Calculations on VMoN (space group P4/nmm) with DFT (PBEsol) yield an E$_{form}$ of -0.77 eV per atom.
With HSE06 hybrid DFT, we obtain for ordered Ga$_{0.25}$Al$_{0.75}$As$_{0.75}$Sb$_{0.25}$ (space group Cm, No. 8) an E$_{form}$ of -0.49 eV per atom.
Calculations on Zr4Ti3NbGe4 (space group I-42m) with MACE-MPA-0 (machine-learned potential) yield an E$_{form}$ of -0.76 eV per atom.
Calculations on LaCuAu$_{2}$ (space group I4/mmm, No. 139) with vdW-DF-C09 yield an E$_{form}$ of -0.35 eV per atom.